Calculated properties

orthorhombic Mg2SSe2Zn in #36, (100) face, 18.5 Å slab by HSE06 -> ionization potential 6.69 eV
rhombohedral Ag2Al5Ni in #160, (11-20) face, 7.1 Å slab by PBEsol (remark: doubtful: the cells may differ in a second way, such as a distortion that only some of them made, so their differences needn't come from the stated change) -> surface energy 1.20 J/m2